First-principles data

## melt-quenched amorphous B22C10Co68
r2SCAN results
remark: a learned potential made the glass; this method failed its lab check
vibrational thermal conductivity at 300 K: 0.89 W/(m K)

## melt-quenched amorphous Fe56Nb16P12Si16
r2SCAN results
remark: a learned potential made the glass; this method failed its lab check
vibrational thermal conductivity at 300 K: 0.69 W/(m K)

## melt-quenched amorphous B18Fe70P7Ta5
r2SCAN results
remark: a learned potential made the glass; this method failed its lab check
vibrational thermal conductivity at 300 K: 0.76 W/(m K)

## amorphous Fe71B18Mo11
r2SCAN results
remark: a learned potential made the glass; this method failed its lab check
vibrational thermal conductivity at 300 K: 0.85 W/(m K)

## melt-quenched amorphous B16Fe84
r2SCAN results
remark: a learned potential made the glass; this method failed its lab check
vibrational thermal conductivity at 300 K: 0.93 W/(m K)

## melt-quenched amorphous B14Co20Fe60Zr6
r2SCAN results
remark: a learned potential made the glass; this method failed its lab check
vibrational thermal conductivity at 300 K: 0.86 W/(m K)

## melt-quenched amorphous Co80P12W8
r2SCAN results
remark: a learned potential made the glass; some cells are partly ordered; this method failed its lab check
vibrational thermal conductivity at 300 K: 0.77 W/(m K)

## melt-quenched amorphous Fe82P5Si8Zr5
r2SCAN results
remark: a learned potential made the glass; this method failed its lab check
vibrational thermal conductivity at 300 K: 0.84 W/(m K)

## melt-quenched amorphous B20Co8Fe72
r2SCAN results
remark: a learned potential made the glass; this method failed its lab check
vibrational thermal conductivity at 300 K: 0.95 W/(m K)

## melt-quenched amorphous Co60Hf19Nb16Si5
r2SCAN results
remark: a learned potential made the glass; this method failed its lab check
vibrational thermal conductivity at 300 K: 0.57 W/(m K)

## amorphous Mg54Ti21Fe18Ni7
r2SCAN results
remark: a learned potential made the glass; the alloy has partly unmixed; this method failed its lab check
vibrational thermal conductivity at 300 K: 0.71 W/(m K)

## melt-quenched amorphous B13Co65Fe15Ta7
r2SCAN results
remark: a learned potential made the glass; this method failed its lab check
vibrational thermal conductivity at 300 K: 0.79 W/(m K)